Computed values

Within DD-PBE0 on HSE06 geometries, W on Hf's site next to interstitial H in HfZrO4 in Pc (polar orthorhombic phase, Hf and Zr in alternate (001) planes, charge -2, spin 1/2, about C1 symmetry, nucleus: W with 1 H at 1.71 Å, 6 O at 2.06 to 2.29 Å and 1 Zr at 2.91 Å, part of the defect and with the most spin) (remark: transition-metal guests' couplings missed their lab check; the orbital term is left out, and may be large; the isotropic part lacks core polarization) is found to have a b(¹⁸³W) (hyperfine tensor with A∥ = a + 2b) of 23.5 MHz.